Simulation summary

[HSE06] Y_ad on free-standing ML 2H-WS2 (remark: the same atoms are lower as another defect; such sites, shapes and spins missed their lab check): total spin magnetisation (q = -1) = 0.0 Bohr magnetons, minimum Y–S distance for defect charge -1 = 2.41 angstrom, vertical height of Y above the outermost atomic layer of the monolayer, charge state -1 = 1.41 angstrom, QB(Y) at q = -1 = 1.61 e
[r²SCAN] 4H-SiC (P63mc) with a substitutional In concentration of 1.0×10²¹/cm³ (2.08% of Si lattice sites), periodic array of neutral dopants, site beside 4 C (hexagonal), at the undoped r2SCAN lattice, a competing form, moved to the site beside 4 C (quasi-cubic), site symmetry 3m (remark: not checked against measurements): energy above the most stable configuration (3m site symmetry) = 0.05 eV, mean radius R1 of the first coordination shell of In = 2.126 angstrom, shortest bond length around In = 2.123 angstrom, maximum nearest-neighbour distance of In = 2.127 angstrom, In offset from the regular lattice position = 0.01 angstrom
[PBEsol] khatyrkite (copper dialuminide), In atom occupying a Cu lattice site (remark: not checked against measurements): lowest principal elastic dipole moment (positive sign: defect expands the lattice) = 10.6 eV, intermediate eigenvalue of the elastic dipole tensor (positive for lattice expansion) = 10.6 eV, P1 (elastic dipole principal values ordered P1 ≥ P2 ≥ P3, positive for dilatation of the crystal) = 14.1 eV
[LAK + defect scattering theory] tetragonal diplatinum silicide (Pt2Si) (I4/mmm), Cl atom occupying a Pt lattice site (remark: not checked against measurements): Tr(Δρ0)/(3c) (c → 0) = 25.3 μΩ cm per at.%
[harmonic transition-state theory on r2SCAN+rVV10//rev-vdW-DF2] bond scission of adsorbed RuH(PF2)2(PF3) that gives Ru(PF2)2(PF3)* and H* on ruthenium (0001) (remark: the same calculation in rev-vdW-DF2 missed its lab check on barriers; a ligand is bound by another atom than usual): log₁₀(k_−1/s⁻¹), reverse step, per site with θ = 1 for each reacting adsorbate, T = 300 °C = 8.2
[r²SCAN] cubic titanium mononitride (TiN) (Fm-3m), free-standing [111] nanowire (d = 0.63 nm), modeled as a periodic Ti12N12 cell of 24 atoms (remark: magnetic here, unlike the bulk, perhaps spuriously): DOS at EF = 0.397 states/(eV atom)
[PBEsol] cubic iridium (Ir) (Fm-3m), Cl interstitial at the (1/2)⟨110⟩ dislocation of 60° character, b = 1/2⟨110⟩, ξ ∥ ⟨110⟩, (111) glide plane, defect repeated periodically every 8.1 Å along the line (remark: the same calculation in r2SCAN missed its lab check in other metals): segregation energy to the dislocation, sign chosen so that positive means attraction = 5.51 eV
[r2SCAN+rVV10] amorphous Al2O3 with 7.2 OH per nm², F atom (bonded to Al of the surface; accepting an H bond from O) of reacted F2 (split into 2 × F (on Al)), coverage 0.90 per nm² (remark: one small patch, and a learned potential made the glass; the surface is metastable, as it has a lower form; other products may be lower): F–Al bond length to the surface = 1.69 angstrom, length of the hydrogen bond accepted from oxygen, measured between H and the acceptor = 1.59 angstrom, perpendicular height above the outermost heavy atom of the adsorbate-free substrate = 0.0 angstrom